formula & space group & system & functional & remark & ΔE_sub [eV] \\
\hline
Ca4Sn3GeN8 & #166 & In substituting for Sn (In_{Sn}), 1-in-6 replacement & r²SCAN & - & 1.31 \\
PdNb2S4Se2 & #12 & Ga substituting for Pd (Ga_{Pd}), 1-in-5 replacement & r2SCAN+D3(BJ) & - & 0.44 \\
delta-Al3Ni2 & - & Cr substituting for Al (Cr_{Al}) (6-fold site), 1-in-18 replacement & SevenNet-l3i5 (machine-learned potential) & - & 2.03 \\
Ga6AlP3As4 & #8 & Ti substituting for Ga (Ti_{Ga}) (site 3 of 6), 1-in-18 replacement & SevenNet-l3i5+D3(BJ) (machine-learned potential) & - & 0.16 \\
HfZrTaSe6 & #156 & Te substituting for Se (Te_{Se}) (site 2 of 6), 1-in-24 replacement & rVV10 & - & 0.91 \\
Hf2TlC MAX phase & - & In substituting for Tl (In_{Tl}), 1-in-8 replacement & r²SCAN & - & -0.36 \\
LiCuIn2Se4 & #121 & Cd substituting for In (Cd_{In}), 1-in-8 replacement & rev-vdW-DF2 & doubtful: it includes the strain energy of another functional's geometry & 0.53 \\
PdAgF4 & #15 & Cl substituting for F (Cl_{F}) (2-fold site), 1-in-16 replacement & HSE06 & doubtful: it includes the strain energy of another functional's geometry & 0.12 \\